CuMnZn$_6$ (P4/mmm), Fe on the Mn site ($\mathrm{Fe_{Mn}}$), 1/4 substitution; GGA-PBEsol (remark: doubtful: it relaxed to a cell whose proportions differ from the given one's by over 8%); substitution energy 0.0 eV
Au$_5$Pd$_4$, thin film exposing the (100) face, t$_{film}$ ≈ 8 Å, surface ∥ parent {110}_cubic, outermost Au → Ag; WC; calculated band gap 0.0 eV
Ag$_4$CuIn (Amm2), (010) surface, thickness t = 8.8 Å; MS-PBEl; work function 3.9 eV
Pd$_5$SnTe$_2$ (I4/mmm); TASK; density of states within about 0.2 eV of the Fermi level 0.343 states/eV per atom
Sr3SbBr3 (Pm-3m), Sn substituting for Sb, 1 in 4; B1WC; calculated widest gap near the Fermi level 1.657 eV; calculated gap between filled and empty levels 0.000 eV
ordered Ba$_{0.5}$Ca$_{0.5}$RhGe (P4mm), Sb on the Ge site ($\mathrm{Sb_{Ge}}$) (site 2 of 2), 1/8 substitution; GGA-PBEsol (remark: doubtful: the average over energy may be far from the value at the Fermi level itself, and can even change the other way); density of states within about 0.4 eV of the Fermi level 0.551 states/eV per atom
SnSi5N8 (Pm), neutral Si vacancy (site 2 of 5), 28-atom cell; HSE06 hybrid DFT; mean outward shift of the defect site's first shell of neighbours -0.045 Å; largest shift of a host atom 1.503 Å
Co$_3$Rh$_2$ (I4/mmm), (101) surface, thickness t = 5.1 Å; GGA-PBEsol; work function 4.8 eV